Computed values

WC-type MoN, biaxially strained by +1.6% in the (0001) plane; PET-MAD-S 1.6 (machine-learned potential); lowest optical phonon at the zone centre (negative if imaginary) 309.3 cm⁻¹
CaZnSn$_2$O$_6$ (R3, rhombohedral); SevenNet-l3i5 (machine-learned potential); lowest optical phonon at the zone centre (negative if imaginary) 90.84 cm⁻¹
CdZnSe2 (R3m); DFT-PBEsol; lowest optical phonon at the zone centre (negative if imaginary) 40.72 cm⁻¹
BaSrHfPbO$_6$ (Pmm2, orthorhombic); MACE-MPA-0 (machine-learned potential); lowest optical phonon at the zone centre (negative if imaginary) -95.21 cm⁻¹